DFT results

## Al2NiLi [#225]
r2SCAN results
theoretical energy band gap: 0.00 eV

## Cs2Se [#225]
CAM-B3LYP results
theoretical energy band gap: 5.08 eV

## AgPN2 [#122]
LDA results
theoretical energy band gap: 1.93 eV

## GaPdHfLi [#216]
PBEsol+DMFT results
theoretical energy band gap: 0.74 eV

## Al2NbMo [#123]
OFR2 results
theoretical energy band gap: 0.00 eV

## SnGe4Si7 [#156]
HISS results
theoretical energy band gap: 0.47 eV

## In3GaP3As [Pm], -0.75% biaxial strain in the (001) plane
HSE06 results
theoretical energy band gap: 1.22 eV

## NiO2 [#186], biaxial ε∥ = -0.75%, (0001) plane
LDA results
theoretical energy band gap: 0.91 eV

## V3C2N [#71], biaxial ε∥ = +1%, (001) plane
HSE06 results
theoretical energy band gap: 0.00 eV

## CuCaSr2 [#99], same cell size and shape as Sr2CaAu
MS-B86bl results
theoretical energy band gap: 0.00 eV

## BiCdInBr5Cl [#1]
rev-vdW-DF2 results
theoretical energy band gap: 2.68 eV

## AgBa4 [#221]
SG4 results
theoretical energy band gap: 0.00 eV